DFT results

At the TM level, substitutional Sr on the Rb site (Sr_Rb) in H6IrK2Rb (space group Fm-3m) (on 1 of 4 sublattice sites) (remark: doubtful) shows a total magnetic moment per cell of 0.407 Bohr magnetons and a highest spin magnetic moment among all atomic sites of 0.044 Bohr magnetons.
At the DFT (r2SCAN) level, a slab model of the (110) surface of LaNi3Zn2 (around 12 Å in thickness, indices relative to the ordered structure's axes) shows a density of states N(E) averaged over approximately E_F ± 0.2 eV of 0.632 states/eV per atom.
According to DFT (PBEsol), the (110) surface of LaNiBi (space group F-43m) (7.0 Å film) has a surface energy of 1.1 J/m².
At the hybrid DFT (HSE06) level, the (010) NiSc3Zn2 surface (space group Cmmm) (thickness t = 20.6 Å) shows a calculated band gap E_g of 0.0 eV.
According to hybrid DFT (HSE06), the (101) PdRh4Ta5 surface (space group P4/mmm) (thickness t = 11.2 Å) has an E_vac − E_F of 4.0 eV.
According to hybrid DFT (HSE06), neutral Sc on the Cu site (Sc_Cu) in Cu4RhSc (space group F-43m) (24-atom supercell, referenced to the pure elements) (remark: doubtful: it includes the strain energy of another functional's geometry) has a formation enthalpy of 0.1 eV.
At the r²SCAN+D3(BJ) level, ordered Hf0.75Ti0.25SeTe (space group P3m1) shows a lattice parameter a of 3.803 angstrom and a unit cell dimension c of 25.90 angstrom.
According to HSE06+D3, a 2D sheet of Br6SnZr (space group C2/m) (1-layer-thick film) has a calculated smallest direct gap of 2.735 eV and a m_h* (harmonic average over directions) of 0.286 m_e.
According to DFT (PBEsol), neutral Te on the Bi site (Te_Bi) (6-fold site) in Bi2STe2 (space group P-1) (cell size N_atoms = 30) (remark: doubtful) has a total magnetic moment per cell of 0.188 Bohr magnetons and a highest spin magnetic moment among all atomic sites of 0.031 Bohr magnetons.
At the DFT (PBEsol) level, substitutional Ag on the Ir site (Ag_Ir) in Fe7Ir (space group P4/mmm) (on 1 of 4 sublattice sites) shows a density of states N(E) averaged over approximately E_F ± 0.4 eV of 0.950 states/eV per atom, a degree of spin polarisation around E_F of 14.01 %, a total magnetic moment per cell of 67.73 Bohr magnetons and a highest spin magnetic moment among all atomic sites of 2.457 Bohr magnetons.
According to DFT (r2SCAN), substitutional Pt on the Zn site (Pt_Zn) in stannite Cu2GeSe4Zn (space group I-42m) (on 1 of 4 sublattice sites) has a lattice parameter a of 5.592 angstrom, a unit cell dimension c of 11.15 angstrom, a mean dopant–neighbour distance over the 4 closest atoms of 2.456 angstrom and a ΔV/V (per-atom volumes) of 0.098 %.
At the hybrid DFT (HSE06) level, the (100) alpha-PdTi surface (thickness t = 9.1 Å) shows a density of states N(E) averaged over approximately E_F ± 0.2 eV of 0.775 states/eV per atom.